compound & system & theory & remark & result \\
\hline
isolated neutral Fe–Ag atom pair & lowest-lying state found, measured from the free-atom dissociation limit & scalar-relativistic r2SCAN & not checked against measurements & E_int at R = 2.2 Å -1.035 eV \\
clean (0001) surface of ruthenium & reaction [C2H3O2]* + Ru(tmm)(CO)3 → [C2H3O2]Ru(tmm)(CO)2* + CO (Ru(tmm)(CO)3 = tricarbonyl(trimethylenemethane)ruthenium) at a full inhibitor layer of acetic acid (bound by AcOH → C2H3O2* + ½ H2; 7.6 per nm²), 1.57 nm² surface unit cell, gas-phase pressure of 10 Pa & transition-state theory on optB88-vdW//r2SCAN+rVV10 & not checked against measurements; an unconfirmed saddle; with estimated vibrations & log10 of the net rate per site in s⁻¹ at 150 °C, ignoring competing reactions -22.3; log10 of the net rate per site in s⁻¹ at 250 °C, ignoring competing reactions -18.3; log10 of the net rate per site in s⁻¹ at 350 °C, ignoring competing reactions -15.5 \\
adsorbed AlH₂(CH₃) on Al-terminated RuAl(100) & - & optB88-vdW//rev-vdW-DF2 & the same calculation in rev-vdW-DF2 missed its lab check & adsorbate binding energy (negative = attractive) -2.39 eV; formation energy referenced to solid Al and gas-phase CH₄ and H₂ -0.98 eV \\
V_O defect in the interface region of a-Al₂O₃ on a-InGa₃Zn₂O₈ & 0.7 Å into the amorphous Al2O3 from interface 1, total charge 0, reaction: the O vacancy + H2 → 2 H on its cations & HISS & one path at one site in one model; the reactants have a lower arrangement; not checked against measurements & activation energy of the forward reaction 0.37 eV; energy difference between final and initial states, E_f − Ei -2.00 eV \\
(2×2)-O_fcc/Ir(111) at θ_O = 0.25 & N atom (bonded to N and C) of intact adsorbed benzotriazole, adsorbate coverage of 0.98 per nm² & r2SCAN on r2SCAN+rVV10 geometries & - & Bader charge on N in the ground state -0.55 e; QTAIM charge of N in the presence of the core hole, including the hole's charge -0.75 e; Bader electrons gained by the adsorbate upon core-hole creation (overestimates the charge transfer) 0.76 \\
MeSH adsorbed on bare TiN(100) & molecularly adsorbed at 0.86 per nm² & r2SCAN+rVV10 & - & slab deformation energy 0.05 eV; adsorbate strain energy (distortion/interaction analysis) 0.00 eV; interaction energy of the deformed adsorbate and surface -0.85 eV; ΔEc,nl on adsorption (nonlocal dispersion term) -0.27 eV; change in zero-point energy upon adsorption 0.04 eV; maximum harmonic frequency of the adsorbate 3134 cm-1 \\
InP & substitutional aluminum on the indium site (Al_In), neutral charge state & HSE06 (partly with r2SCAN force constants) + T-matrix and Boltzmann transport & the same calculation in r2SCAN missed its lab check & κL at room temperature with 1 × 10¹⁷ defects/cm³ 71.6 W/(m K); κ_lat(300 K) at a defect concentration of 1×10¹⁸ cm⁻³ 70.5 W/(m K); 300 K lattice thermal conductivity at a defect density of 1E19 cm-3 62.9 W/(m K); κ_latt(300 K) at a defect concentration of 1×10²⁰ cm⁻³ 37.3 W/(m K); κL at room temperature with 1 × 10²¹ defects/cm³ 14.9 W/(m K) \\
a 2-atom Au cluster on monolayer MoS2 & lowest form found, unreacted with the surface & HSE06+D3(BJ)//r2SCAN+rVV10 & the same calculation in r2SCAN+rVV10 missed its lab check & island binding energy per atom with respect to well-separated adatoms (> 0 if bound) 0.91 eV; adatom detachment energy (one atom, final state an isolated adatom) 1.83 eV; per-atom atomization energy of the supported cluster, to free atoms and the bare surface 1.86 eV \\
amorphous InGaZnO4 of low density (5.53 g/cm³) & O atom (bonded to 1 In, 1 Ga and 1 Zn at 1.83 to 2.14 Å), defect-free, quenched sample 1 & LAK on r2SCAN geometries & such values missed their lab check; a learned potential made the glass & oxygen-17 quadrupolar coupling C_Q -3.70 MHz \\
the aqueous equilibrium [Hg(H2O)6]²⁺ + CH2N5⁻ ⇌ [Hg(CH3N5)(OH)(H2O)2]⁺ + 3 H2O & ligand, in any protonation state: 5-aminotetrazolate & PBE0-D3(BJ)/SMD//B3LYP-D4 with no outer waters & the same calculation in ωB97M-V/SMD missed its lab check; the method's mean absolute error on like measurements is 8.8 log units & log₁₀ K_bind (25 °C) 19.2 \\
gaseous dichlorodioxomolybdenum (MoO2Cl2) & O atom (bonded to Mo; one of 2 alike), isolated molecule & r2SCAN ΔSCF on r2SCAN+rVV10 geometries & its lab check passed, but lacked some of these elements & O 1s core ionization energy (vacuum-level reference, calibrated using one measured peak) 538.39 eV; ΔBE(O 1s) vs. gas-phase H₂O (reference O bonded to 2 H) -1.51 eV; initial-state part of BE(O 1s) − BE(1s of O bonded to 2 H in H₂O gas) 1.63 eV; electronic relaxation part of the oxygen 1s XPS shift, referenced to O attached to 2 H in H₂O vapour -3.14 eV \\
amorphous SiO2 with 4.1 OH per nm² & Hf(NO3)4 adsorbed on a full inhibitor layer of acetic acid (bound by AcOH + OH* → C2H3O2* + H2O; 3.4 per nm²), less one molecule per cell,, 1.45 nm² cell, gas at 10 Pa & transition-state theory on r2SCAN+rVV10 & not checked against measurements; one patch of a glass that a learned potential made; the slab has a lower form; with estimated vibrations & log10(θ) at adsorption-desorption equilibrium for the intact molecule, 250 °C, reactions ignored -1.7 \\
isolated neutral Mg–Xe atom pair & energetically lowest electronic state obtained & scalar-relativistic r2SCAN & - & splitting between the two lowest-energy electron configurations found (R = 0.9 Å) 0.24 eV; splitting between the two lowest-energy electron configurations found (R = 1 Å) 0.35 eV; splitting between the two lowest-energy electron configurations found (R = 1.1 Å) 0.52 eV; splitting between the two lowest-energy electron configurations found (R = 1.2 Å) 0.71 eV; splitting between the two lowest-energy electron configurations found (R = 1.3 Å) 0.88 eV \\
amorphous Al2O3 with 7.2 OH per nm² & reaction [C2H3O2]* + MoO2Cl2 → Cl* + [C2H3O2]MoO2Cl* at a full inhibitor layer of acetic acid (bound by AcOH + OH* → C2H3O2* + H2O; 5.4 per nm²), 1.11 nm² cell, gas at 10 Pa & transition-state theory on r2SCAN+rVV10 & not checked against measurements; from a constrained structure, not a true saddle; in the adsorbed product the ligand only bridges to the surface; one patch of a glass that a learned potential made; other bonds change too; the constraint may raise the top; the product can fall back, so it assumes a further step that takes 1 s; the reference layer relaxed to a lower form; the slab has a lower form; the top lies beyond the product, and no barrier on the way was located; with estimated vibrations & log10 of the net rate per site in s⁻¹ at 250 °C, ignoring competing reactions -12.1; log10 of the net rate per site in s⁻¹ at 400 °C, ignoring competing reactions -12.5; log10 of the net rate per site in s⁻¹ at 550 °C, ignoring competing reactions -12.7 \\
hydroxyl-covered monoclinic HfO₂(1̄11) with OH densities of 2.3 nm⁻² (terminal) and 2.3 nm⁻² (bridging) & adsorbed product of the step O-MoO2Cl* + H2O → O-MoO2(OH)* + HCl (earlier: MoO2Cl2 binds at O-H and loses Cl as HCl), adsorbate coverage of 0.76 per nm² & r2SCAN on r2SCAN+rVV10 geometries & the product may have lower forms & vacuum-level shift upon adsorption (vs. the adsorbate-free surface) -0.18 eV \\
WH₂⁺ (rearranged) + H + 2e⁻ channel in the electron ionization of gas-phase WH₃ & - & CCSD(T)//ωB97X-D3(BJ) & not checked against measurements & 0 K thermochemical threshold energy 11.06 eV \\